Relaxed structures from a DFT study of interstitial O near the interface of SiO2 on 4H-SiC(11-20)

They can include metastable forms and reference structures, such as a clean host or a free molecule. Learned potentials proposed many of the starting structures, and made any amorphous part.

A periodic cell (C80H4O58Si106), relaxed in r2SCAN:
248
Lattice="10.6618 0 0 0 10.0772 0 0.455 0.5969 26.1351" pbc="T T T"
C 8.098 2.114 0.519
Si 2.805 0.153 0.61
C 2.828 2.077 0.566
C 6.412 9.523 0.629
Si 8.113 0.214 0.718
Si 1.019 2.629 0.75
Si 4.568 5.193 0.723
C 4.552 7.079 0.673
C 10.049 7.22 0.741
Si 6.341 7.626 0.665
C 1.086 9.512 0.749
Si 6.325 2.726 0.764
C 0.929 4.526 0.763
C 6.332 4.597 0.809
Si 9.917 5.35 0.774
Si 1.174 7.667 0.881
Si 9.018 2.727 2.127
Si 5.445 0.147 2.167
Si 0.124 0.169 2.216
C 0.118 2.052 2.245
Si 3.695 2.665 2.174
C 3.681 4.548 2.235
C 7.27 7.106 2.218
Si 9.045 7.768 2.231
C 3.671 9.615 2.19
C 9.013 9.655 2.227
C 5.458 2.035 2.252
C 9.024 4.617 2.257
Si 1.908 5.157 2.275
Si 7.246 5.222 2.3
Si 3.716 7.711 2.252
C 1.981 7.028 2.362
Si 2.797 0.162 3.741
C 2.79 2.054 3.728
C 8.131 2.083 3.711
C 6.355 9.61 3.724
Si 8.125 0.19 3.755
Si 1.009 2.674 3.779
Si 6.348 2.677 3.775
C 1.013 4.555 3.803
C 6.346 4.567 3.804
Si 4.575 5.193 3.775
Si 9.907 5.207 3.795
C 4.61 7.094 3.772
C 9.913 7.109 3.777
Si 1.033 7.713 3.811
Si 6.377 7.727 3.761
C 1.025 9.603 3.755
Si 0.131 0.16 5.299
Si 5.462 0.159 5.281
C 0.125 2.05 5.309
C 5.461 2.052 5.306
Si 3.682 2.675 5.281
Si 9.014 2.685 5.281
C 3.685 4.565 5.307
C 9.016 4.572 5.319
Si 1.91 5.194 5.323
Si 7.24 5.2 5.326
C 1.92 7.09 5.33
C 7.252 7.096 5.303
Si 3.697 7.716 5.301
Si 9.021 7.726 5.309
C 3.686 9.605 5.285
C 9.011 9.616 5.295
Si 2.796 0.157 6.829
Si 8.125 0.162 6.835
C 2.793 2.051 6.821
C 8.123 2.056 6.826
Si 1.015 2.674 6.845
Si 6.346 2.676 6.845
Si 4.577 5.195 6.843
Si 9.908 5.198 6.849
C 4.584 7.09 6.833
C 9.912 7.095 6.843
Si 1.027 7.716 6.847
Si 6.357 7.717 6.836
C 1.018 9.605 6.84
C 6.349 9.605 6.827
C 1.019 4.562 6.852
C 6.351 4.565 6.856
C 5.457 2.05 8.383
C 10.784 2.05 8.383
Si 3.679 2.672 8.363
Si 9.01 2.676 8.373
C 3.688 4.561 8.377
C 9.018 4.564 8.379
Si 1.912 5.193 8.382
Si 7.244 5.196 8.386
C 1.918 7.088 8.365
C 7.248 7.091 8.371
Si 3.694 7.711 8.365
Si 9.021 7.716 8.379
C 3.683 9.6 8.371
C 9.012 9.605 8.376
Si 5.46 10.233 8.373
Si 10.788 10.236 8.382
C 2.786 2.042 9.891
C 8.117 2.049 9.914
Si 1.01 2.669 9.925
Si 6.343 2.673 9.928
C 1.023 4.556 9.916
C 6.358 4.562 9.924
Si 4.584 5.19 9.913
Si 9.912 5.192 9.91
C 4.593 7.084 9.89
C 9.917 7.088 9.91
Si 1.028 7.713 9.887
Si 6.366 7.713 9.908
C 1.012 9.604 9.924
C 6.346 9.603 9.915
Si 2.791 10.226 9.913
Si 8.123 10.231 9.918
Si 3.668 2.665 11.422
C 3.694 4.549 11.447
C 9.03 4.561 11.444
Si 1.925 5.191 11.44
C 1.928 7.084 11.381
C 7.276 7.089 11.439
Si 3.701 7.696 11.417
C 5.444 2.053 11.472
C 10.767 2.052 11.476
Si 9 2.672 11.451
Si 7.254 5.192 11.457
Si 9.048 7.714 11.459
C 3.679 9.585 11.459
C 9.009 9.602 11.46
Si 5.447 10.238 11.455
Si 10.784 10.236 11.477
C 2.734 2.014 12.898
C 4.638 7.03 12.905
Si 1.077 7.722 12.912
C 8.083 2.033 12.992
Si 1.011 2.703 13.002
Si 6.331 2.676 13.029
C 1.067 4.573 12.996
C 6.376 4.561 13.014
Si 4.595 5.146 12.993
Si 9.944 5.21 12.961
C 9.961 7.091 13.004
Si 6.379 7.727 12.952
C 0.998 9.606 13.038
C 6.315 9.617 12.989
Si 2.761 10.215 12.992
Si 8.101 10.209 13.004
C 2.124 7.091 14.331
Si 3.572 2.563 14.42
Si 8.967 2.745 14.432
Si 3.864 7.68 14.421
C 10.71 2.093 14.518
C 9.024 4.615 14.477
Si 1.99 5.23 14.52
Si 7.277 5.306 14.497
C 7.253 7.166 14.499
Si 9.032 7.686 14.548
C 3.716 9.526 14.498
C 9.023 9.544 14.503
Si 10.699 10.285 14.55
C 5.362 2.023 14.557
C 3.725 4.452 14.565
Si 5.458 10.214 14.575
O 1.22 7.747 15.244
H 8.503 9.915 15.395
H 2.876 2.06 15.618
O 0.958 5.162 15.777
O 4.755 7.275 15.764
O 6.205 9.472 15.839
O 0.37 2.568 15.889
O 5.479 2.682 15.868
O 6.413 5.01 15.856
Si 10.001 5.328 15.921
O 9.548 6.895 15.931
O 3.119 9.576 15.865
O 8.494 2.321 15.967
Si 4.974 4.267 15.977
Si 6.3 7.825 15.989
O 0.56 10.01 16.093
Si 1.696 8.893 16.28
Si 9.744 2.807 16.916
O 9.638 4.417 17.227
O 4.316 4.604 17.402
O 6.933 7.527 17.461
O 1.69 8.069 17.631
O 9.806 2.039 18.31
Si 7.193 8.164 18.943
Si 4.499 4.309 18.972
O 8.655 8.896 18.987
Si 1.747 7.992 19.221
O 5.89 9.11 19.203
O 4.088 2.791 19.27
O 6.045 4.487 19.384
O 3.347 8.037 19.49
O 0.676 9.125 19.664
O 3.715 10.444 19.732
Si 9.309 2.179 19.845
O 3.581 5.278 19.847
O 7.76 2.594 19.914
O 1.331 6.609 19.96
Si 4.479 9.069 19.988
Si 9.787 9.302 20.103
O 1.738 2.107 20.222
O 7.222 7.135 20.183
Si 3.32 1.804 20.264
O 9.53 0.749 20.528
Si 6.878 3.764 20.571
O 10.155 3.256 20.693
Si 2.409 5.758 20.839
Si 0.967 3.038 21.301
O 7.777 4.884 21.292
O 9.623 8.449 21.445
O 1.661 4.485 21.475
O 4.732 8.691 21.537
Si 7.194 6.35 21.596
O 5.889 3.213 21.701
O 3.706 1.903 21.826
O 3.059 6.639 22.039
O 5.667 6.31 22.149
Si 4.463 7.359 22.422
Si 5.028 2.267 22.661
O 0.985 2.308 22.758
O 8.094 6.968 22.789
Si 8.93 8.344 22.882
O 5.865 0.948 23.01
O 7.913 9.545 23.2
Si 7.151 0.674 23.947
O 8.068 2.017 23.93
O 4.595 2.999 24.02
O 10.035 3.769 24.049
O 4.465 7.837 23.958
O 10.11 8.271 23.989
Si 0.853 3.125 24.149
O 2.228 4.003 24.324
O 7.586 4.554 24.433
Si 8.638 3.297 24.744
Si 3.644 3.684 25.113
Si 3.971 8.336 25.396
Si 10.298 8.979 25.419
O 6.453 10.501 25.412
O 4.295 5.119 25.541
Si 7.761 5.793 25.497
O 7.443 7.419 25.468
O 0.97 9.946 25.522
O 3.871 9.976 25.474
O 9.149 10.117 25.536
O 0.761 2.439 25.619
H 6.008 2.889 25.738
O 9.372 5.654 25.672
O 2.476 7.734 25.7
H 1.909 5.525 26.029

A periodic cell (C80H4O58Si106), relaxed in r2SCAN:
248
Lattice="10.6618 0 0 0 10.0772 0 0.455 0.5969 26.1351" pbc="T T T"
C 8.104 2.121 0.52
Si 2.807 0.162 0.618
C 2.826 2.084 0.58
C 6.419 9.527 0.615
Si 8.12 0.219 0.713
Si 4.572 5.195 0.72
C 4.553 7.084 0.663
C 10.053 7.227 0.744
Si 6.344 7.631 0.662
Si 1.02 2.638 0.759
Si 6.331 2.731 0.765
C 0.933 4.535 0.772
C 6.337 4.603 0.813
Si 9.921 5.358 0.782
C 1.089 9.519 0.755
Si 1.178 7.675 0.888
Si 9.021 2.735 2.132
Si 0.127 0.176 2.221
Si 5.448 0.155 2.161
Si 3.698 2.673 2.182
C 3.685 4.557 2.238
C 7.271 7.113 2.22
Si 9.047 7.776 2.235
C 3.675 9.622 2.194
C 9.015 9.663 2.227
C 5.462 2.043 2.254
C 0.12 2.06 2.253
C 9.027 4.625 2.264
Si 1.912 5.166 2.284
Si 7.249 5.229 2.305
Si 3.72 7.718 2.252
C 1.984 7.037 2.372
Si 2.801 0.17 3.747
C 2.794 2.063 3.736
C 8.133 2.092 3.715
C 6.357 9.62 3.723
Si 8.128 0.199 3.756
Si 1.012 2.683 3.787
Si 6.351 2.686 3.779
C 1.017 4.565 3.814
C 6.349 4.576 3.81
Si 4.577 5.203 3.782
Si 9.91 5.216 3.803
C 4.612 7.103 3.778
C 9.915 7.118 3.783
Si 1.036 7.722 3.824
Si 6.379 7.736 3.765
C 1.028 9.612 3.761
Si 0.133 0.169 5.304
Si 5.464 0.169 5.284
C 0.127 2.06 5.316
C 5.463 2.062 5.311
Si 3.684 2.685 5.29
Si 9.016 2.695 5.286
C 3.687 4.575 5.317
C 9.018 4.582 5.327
Si 1.913 5.205 5.337
Si 7.242 5.21 5.334
C 1.922 7.1 5.349
C 7.253 7.107 5.311
Si 3.7 7.726 5.313
Si 9.024 7.736 5.316
C 3.689 9.615 5.292
C 9.013 9.627 5.297
Si 2.798 0.167 6.837
Si 8.127 0.173 6.837
C 2.794 2.062 6.83
C 8.124 2.067 6.829
C 4.584 7.102 6.85
Si 6.358 7.729 6.846
C 1.021 9.614 6.845
C 6.35 9.617 6.831
Si 1.016 2.686 6.853
Si 6.347 2.688 6.852
C 1.022 4.575 6.869
C 6.352 4.577 6.865
Si 4.577 5.207 6.857
Si 9.909 5.21 6.859
C 9.913 7.107 6.853
Si 1.029 7.726 6.872
C 5.455 2.063 8.39
C 10.786 2.062 8.39
Si 3.679 2.685 8.374
Si 9.01 2.689 8.376
C 3.687 4.574 8.395
C 9.018 4.577 8.389
Si 1.913 5.206 8.405
Si 7.242 5.209 8.397
C 1.919 7.1 8.407
C 7.248 7.104 8.385
Si 3.694 7.724 8.388
Si 9.024 7.729 8.388
C 3.683 9.612 8.381
C 9.013 9.618 8.376
Si 5.458 10.246 8.378
Si 10.792 10.244 8.384
C 2.786 2.058 9.904
C 8.109 2.063 9.91
Si 1.008 2.687 9.931
Si 6.338 2.688 9.934
C 1.025 4.575 9.941
C 6.352 4.576 9.936
Si 4.578 5.206 9.934
Si 9.911 5.208 9.921
C 4.587 7.098 9.921
C 9.921 7.101 9.92
Si 1.034 7.721 9.946
Si 6.361 7.729 9.921
C 1.016 9.61 9.923
C 6.341 9.618 9.919
Si 2.791 10.238 9.925
Si 8.117 10.245 9.912
Si 3.667 2.681 11.437
Si 8.993 2.689 11.443
C 9.018 4.577 11.449
C 7.272 7.106 11.449
C 8.999 9.614 11.442
Si 10.765 10.257 11.442
C 5.443 2.069 11.485
C 10.747 2.052 11.452
C 3.694 4.568 11.477
Si 1.917 5.188 11.493
Si 7.247 5.213 11.465
C 1.931 7.094 11.493
Si 3.703 7.709 11.462
Si 9.047 7.732 11.458
C 3.682 9.596 11.47
Si 5.447 10.251 11.465
C 2.738 2.023 12.909
C 8.085 2.045 12.979
Si 0.982 2.624 12.998
Si 6.342 2.707 13.031
C 1.023 4.457 12.992
C 6.373 4.588 13.028
Si 4.583 5.176 13.028
Si 9.944 5.213 12.962
C 4.646 7.059 12.96
C 9.965 7.114 12.981
Si 6.4 7.742 12.975
Si 1.087 7.802 13.022
C 6.325 9.633 12.996
C 0.974 9.68 12.978
Si 2.773 10.233 13.003
Si 8.103 10.219 12.985
O 1.553 6.464 14.244
Si 3.598 2.545 14.43
Si 8.958 2.732 14.43
C 9.036 4.609 14.485
Si 7.288 5.31 14.512
C 7.296 7.167 14.522
Si 9.065 7.677 14.522
Si 3.953 7.797 14.482
C 9.012 9.534 14.47
C 3.788 9.643 14.537
Si 10.689 10.248 14.503
C 10.682 2.035 14.556
C 5.402 2.066 14.573
C 3.719 4.458 14.6
Si 1.907 4.912 14.581
C 2.167 7.691 14.604
Si 5.521 10.268 14.596
H 8.516 9.908 15.373
H 2.886 2.078 15.631
O 9.785 6.891 15.837
O 4.83 7.339 15.812
O 6.285 9.513 15.846
O 8.421 2.321 15.945
O 5.494 2.699 15.895
O 0.986 4.868 15.917
O 6.407 5.027 15.861
Si 10.041 5.269 15.932
O 0.586 9.711 15.943
O 3.158 9.726 15.892
O 0.303 2.406 15.974
Si 4.981 4.274 16.01
Si 6.377 7.866 16.004
Si 1.848 8.717 16.076
Si 9.652 2.77 16.934
O 9.559 4.392 17.224
O 4.345 4.612 17.44
O 1.687 7.806 17.392
O 7.03 7.531 17.454
O 9.658 2.024 18.335
Si 7.219 8.16 18.948
Si 4.562 4.283 19
Si 1.769 7.863 19
O 8.66 8.914 19.012
O 5.899 9.085 19.164
O 4.056 2.798 19.293
O 3.36 8.029 19.275
O 6.129 4.359 19.366
O 0.691 8.991 19.454
O 3.714 10.43 19.646
O 1.41 6.508 19.823
Si 9.316 2.128 19.91
O 3.736 5.306 19.906
Si 4.453 9.041 19.886
O 7.765 2.467 20.146
Si 9.871 9.252 20.058
O 1.733 2.043 20.232
O 7.235 7.111 20.171
Si 3.317 1.758 20.253
O 9.702 0.702 20.525
Si 6.883 3.713 20.649
O 10.178 3.246 20.69
Si 2.465 5.733 20.795
Si 0.992 3.016 21.292
O 7.759 4.872 21.334
O 1.728 4.447 21.417
O 9.738 8.414 21.421
O 4.656 8.672 21.445
Si 7.195 6.355 21.601
O 5.814 3.26 21.75
O 3.72 1.803 21.814
O 3.033 6.649 22.011
O 5.67 6.354 22.161
Si 4.434 7.378 22.392
Si 5.01 2.224 22.671
O 1.004 2.322 22.766
O 8.123 6.995 22.759
Si 8.992 8.351 22.843
O 5.91 0.937 22.984
O 7.989 9.574 23.145
Si 7.196 0.669 23.926
O 8.088 2.029 23.928
O 4.429 7.885 23.921
O 4.551 2.915 24.043
O 10.044 3.784 24.049
O 10.139 8.273 23.985
Si 0.861 3.14 24.153
O 2.232 4.023 24.332
O 7.593 4.564 24.435
Si 8.649 3.309 24.746
Si 3.643 3.674 25.122
Si 3.969 8.351 25.385
Si 10.307 8.983 25.417
O 6.477 10.48 25.383
O 4.316 5.104 25.533
Si 7.768 5.8 25.503
O 7.448 7.424 25.465
O 0.974 9.956 25.529
O 3.876 9.991 25.48
O 9.154 10.119 25.529
O 0.765 2.453 25.623
H 6.017 2.888 25.737
O 9.378 5.658 25.68
O 2.478 7.745 25.705
H 1.914 5.531 26.038

A periodic cell (C80H4O58Si106, charge +1, net moment 1 μB), relaxed in r2SCAN:
248
Lattice="10.6618 0 0 0 10.0772 0 0.455 0.5969 26.1351" pbc="T T T"
C 8.093 2.113 0.518
Si 2.802 0.157 0.614
C 2.822 2.079 0.569
C 6.409 9.521 0.622
Si 8.109 0.214 0.715
Si 1.013 2.628 0.748
Si 4.564 5.193 0.72
C 4.549 7.079 0.673
C 10.05 7.219 0.747
Si 6.337 7.624 0.661
Si 6.32 2.724 0.761
C 0.923 4.526 0.764
C 6.326 4.595 0.808
Si 9.912 5.351 0.773
C 1.087 9.512 0.756
Si 1.177 7.666 0.879
Si 9.012 2.724 2.122
Si 5.439 0.145 2.161
Si 0.119 0.166 2.216
C 0.112 2.049 2.245
Si 3.689 2.663 2.173
C 3.675 4.546 2.236
C 7.264 7.103 2.218
Si 9.04 7.766 2.229
C 3.667 9.612 2.194
C 9.007 9.652 2.227
C 5.452 2.032 2.25
C 9.017 4.614 2.256
Si 1.902 5.155 2.273
Si 7.24 5.218 2.296
Si 3.711 7.709 2.251
C 1.977 7.024 2.365
Si 2.79 0.158 3.74
Si 8.117 0.186 3.749
C 2.783 2.049 3.73
C 8.123 2.078 3.709
C 6.347 9.606 3.723
Si 1.002 2.67 3.776
Si 6.341 2.673 3.77
C 1.005 4.55 3.803
C 6.338 4.562 3.803
Si 4.567 5.189 3.773
Si 9.899 5.202 3.79
C 4.602 7.089 3.778
C 9.905 7.103 3.778
Si 1.025 7.708 3.808
Si 6.369 7.723 3.757
C 1.018 9.598 3.757
Si 0.121 0.153 5.293
Si 5.452 0.153 5.275
C 0.115 2.043 5.31
C 5.451 2.046 5.306
Si 3.673 2.669 5.279
Si 9.004 2.679 5.274
C 3.674 4.559 5.31
C 9.005 4.564 5.316
Si 1.901 5.187 5.318
Si 7.229 5.194 5.321
C 1.911 7.082 5.334
C 7.24 7.09 5.305
Si 3.687 7.71 5.303
Si 9.01 7.719 5.301
C 3.677 9.598 5.291
C 9.002 9.61 5.293
C 2.782 2.043 6.827
C 8.111 2.047 6.824
Si 1.004 2.665 6.839
Si 6.335 2.669 6.839
Si 4.565 5.187 6.842
Si 9.894 5.19 6.839
C 4.569 7.082 6.847
C 9.898 7.086 6.839
Si 1.013 7.707 6.842
Si 6.342 7.711 6.832
C 1.009 9.595 6.841
C 6.337 9.598 6.828
Si 2.786 10.225 6.829
Si 8.113 10.232 6.824
C 1.006 4.553 6.852
C 6.338 4.557 6.855
C 5.444 2.042 8.385
C 10.772 2.038 8.386
Si 3.668 2.662 8.362
Si 8.996 2.666 8.363
C 3.673 4.552 8.384
C 9.001 4.553 8.373
Si 1.899 5.178 8.373
Si 7.226 5.187 8.378
C 1.903 7.073 8.372
C 7.227 7.083 8.376
Si 3.677 7.702 8.376
Si 9.002 7.707 8.359
C 3.671 9.59 8.382
C 9 9.595 8.37
Si 5.447 10.226 8.367
Si 10.776 10.224 8.37
C 2.777 2.032 9.904
C 8.1 2.038 9.908
Si 0.999 2.649 9.919
Si 6.327 2.665 9.921
C 1.006 4.539 9.914
C 6.337 4.553 9.922
Si 4.565 5.181 9.914
Si 9.892 5.177 9.892
C 4.561 7.075 9.927
C 9.896 7.075 9.894
Si 1.01 7.698 9.875
Si 6.331 7.708 9.902
C 1.006 9.584 9.921
C 6.33 9.597 9.917
Si 2.785 10.215 9.92
Si 8.107 10.224 9.898
Si 3.658 2.651 11.433
Si 8.98 2.651 11.439
C 9.001 4.538 11.424
Si 1.911 5.16 11.426
Si 7.226 5.185 11.444
C 1.908 7.062 11.41
C 7.226 7.082 11.435
Si 8.984 7.706 11.401
C 8.994 9.59 11.441
C 10.751 2.014 11.478
C 5.435 2.051 11.482
C 3.683 4.547 11.465
Si 3.689 7.696 11.469
C 3.677 9.576 11.48
Si 5.444 10.234 11.458
Si 10.773 10.204 11.451
Si 0.915 7.695 12.806
C 2.724 1.988 12.92
Si 9.898 5.174 12.925
C 9.878 7.061 12.917
C 8.073 2.03 12.991
Si 0.99 2.64 12.999
Si 6.325 2.692 13.027
C 1.02 4.512 12.962
C 6.365 4.576 13.018
Si 4.581 5.163 13.008
C 4.609 7.051 13.008
Si 6.382 7.734 12.972
C 1.019 9.535 13.041
C 6.316 9.622 12.997
Si 2.795 10.182 13.03
Si 8.097 10.208 12.98
O 1.655 6.782 14.114
Si 3.563 2.564 14.437
Si 8.962 2.719 14.438
C 10.702 2.036 14.535
C 9.028 4.601 14.472
Si 1.921 5.066 14.47
Si 7.279 5.304 14.501
C 7.301 7.167 14.509
Si 9.053 7.68 14.484
C 9.028 9.529 14.454
Si 10.704 10.229 14.511
C 5.362 2.064 14.567
C 3.696 4.493 14.568
Si 4.07 7.731 14.632
C 3.784 9.583 14.593
Si 5.527 10.261 14.602
C 2.358 7.481 15.088
H 8.536 9.892 15.364
H 2.862 2.111 15.647
O 6.407 5.016 15.847
O 1.003 5.069 15.786
O 9.785 6.925 15.79
O 6.35 9.55 15.838
O 0.36 2.467 15.923
O 5.456 2.712 15.881
Si 10.037 5.306 15.892
O 4.969 7.355 15.941
O 8.476 2.324 15.971
Si 4.963 4.295 16.005
Si 6.5 7.912 16.045
O 0.609 9.733 15.952
O 3.213 9.738 15.959
Si 1.874 8.79 16.243
Si 9.727 2.791 16.932
O 9.648 4.419 17.198
O 4.32 4.649 17.419
O 7.2 7.593 17.462
O 1.622 7.972 17.583
O 9.777 2.048 18.331
Si 4.532 4.348 18.994
Si 7.306 8.201 18.983
O 8.726 8.991 19.054
Si 1.773 7.981 19.184
O 5.943 9.07 19.161
O 4.022 2.868 19.291
O 6.097 4.437 19.357
O 3.374 8.101 19.374
O 0.746 9.143 19.647
O 3.84 10.498 19.676
Si 9.348 2.202 19.892
O 3.698 5.39 19.865
Si 4.522 9.084 19.936
O 7.79 2.559 20.002
O 1.389 6.611 19.958
O 1.74 2.043 20.231
O 7.32 7.139 20.186
Si 9.883 9.351 20.153
Si 3.335 1.802 20.263
O 9.661 0.799 20.593
Si 6.889 3.75 20.598
O 10.212 3.32 20.665
Si 2.475 5.774 20.842
Si 1.012 3.036 21.288
O 7.783 4.877 21.308
O 1.775 4.453 21.425
O 9.712 8.472 21.473
O 4.735 8.7 21.487
Si 7.238 6.358 21.604
O 5.857 3.233 21.703
O 3.71 1.873 21.828
O 5.707 6.356 22.143
O 3.085 6.663 22.053
Si 4.49 7.392 22.414
Si 5.025 2.256 22.665
O 0.991 2.329 22.753
O 8.152 6.967 22.784
Si 8.973 8.351 22.888
O 5.886 0.948 22.996
O 7.939 9.545 23.187
Si 7.168 0.669 23.939
O 8.078 2.017 23.928
O 4.485 7.881 23.946
O 4.585 2.979 24.026
O 10.034 3.777 24.049
O 10.135 8.267 24.007
Si 0.852 3.135 24.148
O 2.225 4.012 24.327
O 7.581 4.553 24.432
Si 8.638 3.299 24.742
Si 3.641 3.682 25.113
Si 3.974 8.347 25.392
Si 10.303 8.983 25.43
O 6.459 10.492 25.401
O 4.295 5.117 25.538
Si 7.757 5.793 25.495
O 7.437 7.417 25.464
O 0.972 9.951 25.531
O 3.873 9.986 25.48
O 9.149 10.116 25.536
O 0.758 2.442 25.616
H 6.003 2.882 25.736
O 9.367 5.655 25.673
O 2.48 7.74 25.697
H 1.904 5.523 26.029

A periodic cell (C80H4O58Si106, charge +1, net moment 1 μB), relaxed in r2SCAN:
248
Lattice="10.6618 0 0 0 10.0772 0 0.455 0.5969 26.1351" pbc="T T T"
C 8.1 2.113 0.519
Si 2.808 0.155 0.608
C 2.832 2.078 0.566
C 6.414 9.523 0.629
Si 8.116 0.215 0.718
Si 1.022 2.629 0.749
Si 4.571 5.194 0.722
C 4.555 7.08 0.676
C 10.052 7.22 0.744
Si 6.343 7.625 0.664
C 1.089 9.512 0.75
Si 6.328 2.726 0.763
C 0.931 4.527 0.764
C 6.334 4.597 0.809
Si 9.919 5.351 0.772
Si 1.177 7.666 0.881
Si 9.021 2.727 2.124
Si 5.448 0.148 2.166
Si 0.127 0.169 2.215
C 0.121 2.052 2.247
Si 3.698 2.665 2.171
C 3.683 4.548 2.237
C 7.273 7.106 2.22
Si 9.048 7.768 2.23
C 3.674 9.615 2.191
C 9.016 9.655 2.229
C 5.461 2.035 2.253
C 9.026 4.617 2.259
Si 1.911 5.158 2.273
Si 7.249 5.222 2.297
Si 3.719 7.712 2.251
C 1.984 7.028 2.364
Si 2.8 0.163 3.739
C 2.793 2.054 3.729
C 8.134 2.082 3.712
C 6.358 9.61 3.726
Si 8.128 0.19 3.753
Si 1.012 2.675 3.777
Si 6.352 2.678 3.772
C 1.016 4.555 3.805
C 6.349 4.567 3.805
Si 4.577 5.194 3.772
Si 9.91 5.207 3.792
C 4.613 7.094 3.774
C 9.916 7.108 3.779
Si 1.036 7.713 3.81
Si 6.38 7.727 3.759
C 1.028 9.603 3.756
Si 0.133 0.16 5.296
Si 5.465 0.159 5.279
C 0.128 2.05 5.311
C 5.463 2.051 5.308
Si 3.685 2.675 5.277
Si 9.017 2.685 5.278
C 3.688 4.564 5.309
C 9.018 4.571 5.321
Si 1.914 5.195 5.319
Si 7.244 5.2 5.322
C 1.924 7.09 5.332
C 7.255 7.096 5.305
Si 3.701 7.716 5.299
Si 9.024 7.726 5.307
C 3.689 9.605 5.287
C 9.015 9.616 5.296
Si 2.799 0.156 6.826
Si 8.129 0.162 6.832
C 2.796 2.05 6.822
C 8.126 2.055 6.828
Si 1.018 2.675 6.84
Si 6.351 2.676 6.84
Si 4.58 5.196 6.838
Si 9.912 5.199 6.845
C 4.588 7.089 6.835
C 9.916 7.095 6.846
Si 1.03 7.717 6.844
Si 6.361 7.717 6.833
C 1.022 9.605 6.842
C 6.353 9.604 6.829
C 1.023 4.562 6.854
C 6.354 4.564 6.858
C 5.459 2.049 8.385
C 10.787 2.05 8.385
Si 3.682 2.673 8.357
Si 9.014 2.676 8.368
C 3.691 4.561 8.379
C 9.021 4.563 8.382
Si 1.916 5.194 8.377
Si 7.249 5.196 8.38
C 1.922 7.089 8.367
C 7.252 7.09 8.374
Si 3.698 7.711 8.362
Si 9.025 7.716 8.375
C 3.687 9.599 8.374
C 9.016 9.604 8.378
Si 5.463 10.231 8.369
Si 10.791 10.236 8.377
C 2.788 2.042 9.891
C 8.119 2.047 9.917
Si 1.011 2.671 9.918
Si 6.348 2.673 9.917
C 1.028 4.556 9.917
C 6.362 4.559 9.926
Si 4.588 5.191 9.906
Si 9.917 5.193 9.905
C 4.598 7.083 9.894
C 9.922 7.088 9.912
Si 1.032 7.714 9.882
Si 6.371 7.711 9.904
C 1.016 9.605 9.927
C 6.35 9.6 9.918
Si 2.794 10.226 9.908
Si 8.127 10.23 9.914
Si 3.67 2.666 11.41
Si 9.001 2.674 11.446
C 3.7 4.55 11.447
C 9.035 4.559 11.447
Si 1.93 5.194 11.433
Si 7.262 5.189 11.45
C 1.935 7.085 11.382
C 7.282 7.084 11.441
Si 3.706 7.696 11.414
C 5.444 2.048 11.472
C 10.769 2.054 11.479
Si 9.054 7.713 11.455
C 3.683 9.584 11.463
C 9.013 9.601 11.461
Si 5.451 10.231 11.451
Si 10.786 10.238 11.473
C 2.737 2.015 12.895
C 4.646 7.03 12.91
Si 1.078 7.726 12.9
C 8.081 2.026 13.004
Si 1.009 2.708 13
Si 6.335 2.673 13.001
C 1.076 4.582 12.997
C 6.379 4.55 13.019
Si 4.603 5.143 12.986
Si 9.949 5.212 12.96
C 9.966 7.093 13.005
Si 6.394 7.717 12.953
C 1.001 9.609 13.04
C 6.323 9.608 12.99
Si 2.761 10.218 12.982
Si 8.113 10.204 13.005
C 2.129 7.121 14.337
Si 3.555 2.575 14.411
Si 8.973 2.746 14.439
Si 3.893 7.662 14.432
C 10.718 2.095 14.518
C 9.036 4.615 14.48
Si 1.999 5.232 14.52
Si 7.291 5.295 14.499
C 7.261 7.155 14.507
C 3.704 9.537 14.518
C 9.028 9.542 14.508
C 5.359 2.004 14.591
C 3.735 4.453 14.566
Si 9.041 7.684 14.55
Si 5.499 10.188 14.577
Si 10.703 10.288 14.551
O 1.259 7.758 15.259
H 8.513 9.914 15.402
H 2.886 2.064 15.623
O 5.511 2.665 15.845
O 0.975 5.174 15.776
O 4.766 7.268 15.779
O 6.216 9.453 15.849
O 3.12 9.592 15.848
O 0.379 2.575 15.883
O 6.423 4.982 15.855
Si 10.014 5.328 15.926
O 9.576 6.9 15.927
O 8.505 2.322 15.972
Si 4.974 4.271 15.984
Si 6.322 7.805 16.009
O 0.564 10.019 16.096
Si 1.696 8.91 16.311
Si 9.757 2.804 16.927
O 9.653 4.417 17.227
O 4.314 4.579 17.401
O 6.954 7.501 17.469
O 1.708 8.081 17.647
O 9.824 2.032 18.312
Si 4.497 4.309 18.986
Si 7.204 8.145 18.96
O 8.661 8.884 18.989
Si 1.748 7.997 19.248
O 5.894 9.084 19.193
O 4.058 2.803 19.28
O 6.048 4.476 19.373
O 3.344 8.052 19.509
O 0.672 9.129 19.668
O 3.759 10.453 19.733
Si 9.315 2.175 19.849
O 3.593 5.31 19.833
O 7.768 2.597 19.894
O 1.332 6.608 19.968
Si 4.494 9.066 20.002
Si 9.783 9.298 20.114
O 1.732 2.07 20.232
O 7.231 7.118 20.195
Si 3.319 1.795 20.279
O 9.52 0.745 20.531
Si 6.88 3.755 20.566
O 10.164 3.253 20.691
Si 2.417 5.755 20.842
Si 0.974 3.023 21.302
O 7.777 4.868 21.297
O 1.688 4.463 21.455
O 9.621 8.441 21.45
O 4.754 8.68 21.544
Si 7.199 6.334 21.612
O 5.883 3.195 21.682
O 3.7 1.898 21.84
O 3.065 6.634 22.043
O 5.671 6.295 22.159
Si 4.471 7.349 22.431
Si 5.029 2.263 22.665
O 0.984 2.304 22.763
O 8.101 6.955 22.799
Si 8.93 8.336 22.891
O 5.866 0.944 23.013
O 7.912 9.537 23.204
Si 7.153 0.67 23.949
O 8.07 2.013 23.93
O 4.606 3.008 24.019
O 10.037 3.769 24.05
O 4.471 7.832 23.963
O 10.115 8.268 23.992
Si 0.854 3.124 24.151
O 2.229 4 24.324
O 7.586 4.552 24.433
Si 8.639 3.295 24.741
Si 3.648 3.686 25.111
Si 3.973 8.336 25.398
Si 10.3 8.978 25.42
O 6.454 10.502 25.416
O 4.295 5.121 25.542
Si 7.764 5.792 25.495
O 7.446 7.419 25.469
O 0.973 9.946 25.526
O 3.873 9.976 25.475
O 9.152 10.116 25.538
O 0.762 2.439 25.622
H 6.009 2.887 25.739
O 9.374 5.653 25.673
O 2.479 7.734 25.703
H 1.911 5.525 26.029
